First-principles data

Compound  Symmetry  System  Theory  Remark  Result  expt.
SrBi2O4  C2/m, No. 12  -  r2SCAN+D3(BJ)  -  softest optical mode frequency at q = 0 (negative if unstable) 35.18 cm⁻¹  -
CdRhNiIn  F-43m, No. 216  -  MACE-MPA-0 (machine-learned potential)  -  softest optical mode frequency at q = 0 (negative if unstable) 127.6 cm⁻¹  -
burnt lime  P63/mmc, No. 194  -  rigid-ion Morse (force field)  -  softest optical mode frequency at q = 0 (negative if unstable) 197.4 cm⁻¹  -
zirconium trisulphide  P21/m, No. 11  under uniaxial strain of -1% in the [100] direction  GFN1-xTB (tight binding)  doubtful: it relaxed to a cell whose proportions differ from the given one's by over 8%  softest optical mode frequency at q = 0 (negative if unstable) 78.26 cm⁻¹  -
NiAuCd2  R3m, No. 160  -  PET-OMat-S (machine-learned potential)  -  softest optical mode frequency at q = 0 (negative if unstable) 51.53 cm⁻¹  -
MgHfIrZn  F-43m, No. 216  -  SevenNet-0 (machine-learned potential)  -  softest optical mode frequency at q = 0 (negative if unstable) 41.97 cm⁻¹  -
InSbSe3  Cmc21, No. 36  +3% strain along [100], no Poisson relaxation  r2SCAN+D3(BJ)  -  softest optical mode frequency at q = 0 (negative if unstable) 34.20 cm⁻¹  -
Ruddlesden-Popper Ba2SnO4  I4/mmm  +1.6% biaxial strain in the (001) plane  GGA-PBEsol  -  softest optical mode frequency at q = 0 (negative if unstable) 81.12 cm⁻¹; average high-frequency dielectric constant 4.410; orientationally averaged refractive index in the long-wavelength limit 2.100; optical anisotropy Δn (ne − no) 0.039  -
Ba2SrLa3Ca6  I4mm  -1.5% biaxial strain in the (110) plane  CHGNet 0.3.0 (machine-learned potential)  -  softest optical mode frequency at q = 0 (negative if unstable) 34.54 cm⁻¹  -
FrCs2I3Cl6  C2/m, No. 12  -  GGA-PBEsol  -  softest optical mode frequency at q = 0 (negative if unstable) 31.40 cm⁻¹; average high-frequency dielectric constant 3.563; orientationally averaged refractive index in the long-wavelength limit 1.888  -
2H-carborundum  -  +2.4% (11-20) biaxial strain  GGA-PBEsol  -  softest optical mode frequency at q = 0 (negative if unstable) 252.2 cm⁻¹; average high-frequency dielectric constant 7.293; orientationally averaged refractive index in the long-wavelength limit 2.700  unstrained SiC (2H, P63mc): electronic permittivity = 6.51 (in the basal plane), refractive index = 2.6686 (at 500 nm)
wolframite-type scandium orthotantalate  P2/c, No. 13  (010) biaxial strain, ε∥ = +1.5%, ε⊥ = 0  HSE06  -  softest optical mode frequency at q = 0 (negative if unstable) 112.0 cm⁻¹  -
CoFCl  P21/m, No. 11  -  LDA  doubtful: it relaxed to a cell whose proportions differ from the given one's by over 8%  softest optical mode frequency at q = 0 (negative if unstable) 130.5 cm⁻¹  -
BaLaPd2Sb2  P-3m1, No. 164  -  GGA-PBEsol  -  softest optical mode frequency at q = 0 (negative if unstable) 34.24 cm⁻¹; ab-plane electron-phonon resistivity at 300 K 19.82 uOhm cm; phonon-limited resistivity along the c axis at 300 K 941.5 uOhm cm; EPC constant λ 0.259; electron mean free path λ (300 K) 11.18 nm  -
RuCu4  R-3m, No. 166  -  GGA-PBEsol  -  softest optical mode frequency at q = 0 (negative if unstable) 70.32 cm⁻¹  -
SiBiSe3  P-31m, No. 162  using the SiBiTe3 cell parameters  PET-OMAD-S+D3(BJ) (machine-learned potential)  -  softest optical mode frequency at q = 0 (negative if unstable) 31.38 cm⁻¹  -